Computed values

Yb(OH)2Cl (Pnma); r2SCAN+rVV10; modulus of rigidity: 36.5 GPa; E: 92.0 GPa; Poisson's ratio ν: 0.26; ρ_calc: 5.95 g/cc; bulk modulus: 60.4 GPa; universal anisotropy factor A_U: 0.72
monoclinic Pd7Te3 (C2/m, no. 12); r²SCAN; reflectance at 450 nm: 50 %; reflectance at 550 nm: 57 %; reflectance at 633 nm: 59 %; reflectance at 650 nm: 60 %
orthorhombic Cu2CrF6 (Pnnm, no. 58); r2SCAN+U; DOS at E_F: 0.42 per eV per atom
monoclinic BaPt2InSn (P21/m, no. 11); r²SCAN; small-sphere absorption in water over the 400–700 nm range: 27 μm²/μm³; small-sphere absorption in water over the 700–1350 nm range: 5.3 μm²/μm³